Computed values

RhO_ads → Rh_ads + O_ads on the (111) surface of rhodium was studied in rev-vdW-DF2 (remark: this method missed its lab check), where its intrinsic activation energy of the surface step, from the adsorbed reactant equals 0.13 eV.

Within rev-vdW-DF2, surface-bound SiH$_3$ on the Si-terminated (112) plane of tetragonal-phase WSi$_2$ (1.24 nm² cell) (remark: not checked against measurements) is found to have an E$_f$ per adsorbate at 7.2 nm⁻² (average, referenced to SiH$_4$(g) and H$_2$(g)) of -0.47 eV and an E$_f$ per adsorbate at 9.6 nm⁻² (average, referenced to SiH$_4$(g) and H$_2$(g)) of -0.20 eV.

A P-for-O substitution in InGaZnO$_4$ in P2/m (Ga and Zn ordered in rows, charge 0, spin 1/2, on the O site with 2 Ga and 2 Zn at a mean 2.03 Å, about Cs symmetry, nucleus: Ga with 3 O at 1.84 to 1.90 Å and 1 P at 2.21 Å, 2.21 Å from the atom with the most spin, mean of 2 alike) was studied in HSE06 (remark: this charge is never the stable one), where its e²qQ/h for ⁶⁹Ga equals 21.8 MHz, its EFG asymmetry (V$_{xx}$ − V$_{yy}$)/V$_{zz}$ equals 0.43, its net spin within the atom's Voronoi cell equals 0.000 electrons, its PAW-sphere s spin population of the atom equals -0.004 electrons, its atomic p spin population ρ$_p$ (PAW sphere) equals -0.005 electrons and its d contribution to the site's PAW-sphere spin magnetisation equals 0.002 electrons.

Within scalar-relativistic LDA, an isolated pair of neutral As and Re atoms (lowest electronic state found, head-on collision, by centre-of-mass energy) (remark: not checked against measurements; lacks spin-orbit coupling, which matters here) is found to have a minimum interatomic separation R$_{min}$ in a collision at 1 eV of 1.715 Å, a minimum interatomic separation R$_{min}$ in a collision at 3 eV of 1.668 Å, a minimum interatomic separation R$_{min}$ in a collision at 10 eV of 1.554 Å, a minimum interatomic separation R$_{min}$ in a collision at 30 eV of 1.383 Å and a minimum interatomic separation R$_{min}$ in a collision at 100 eV of 1.131 Å.

Within r2SCAN+rVV10, GaMe3 adsorbed on bare θ-TaN(0001), ending in Ta (coverage 1.12 per nm², intact) (remark: this method missed its lab check; the surface is metastable, as it has a lower form; at best metastable, as a reacted form is lower in r2SCAN+rVV10) is found to have a binding energy to the surface (negative if bound) of -2.54 eV.

Mo$_5$Ge$_3$ in I4/mcm (r2SCAN structure) was studied in LAK, where its ρ₀λ product along a (constant mean free path approximation) equals 18.5 ×10⁻¹⁶ Ω m², its (ρ₀λ)_c, constant mean free path equals 14.1 ×10⁻¹⁶ Ω m² and its resistivity-mean free path product ρλ in the constant-λ approximation (from the orientationally averaged conductivity) equals 16.8 ×10⁻¹⁶ Ω m².

the monoanion [Ge(C$_4$H$_4$O$_6$)(OH)$_3$(H$_2$O)]⁻ in water solution (distorted octahedral, singlet, ligand bound by 1 alcohol O and 1 carboxyl O, protonated at alcohol O and carboxyl O; ligand, in any protonation state: L-tartrate) was studied in B3LYP-D4/C-PCM with no outer waters, where its O-H bond distance (most positive H) equals 0.970 Å, its vibrational zero-point energy equals 414.4 kJ/mol and its co-ordination number of the germanium centre equals 6.

Within HSE06 (relaxed in HSE06), single hydrogen atom at an oxygen vacancy site in amorphous In-Ga-Zn oxide, cation ratio In:Ga:Zn = 3:1:1 (mean over sites) (remark: a learned potential made the glass; not checked against measurements; leaves out levels buried in the valence band, so may be too shallow; some of its traps are shallow in r2SCAN, and may ionise in a larger cell) is found to have a filled KS defect level referenced to the conduction-band minimum, charge -1 of -0.76 eV.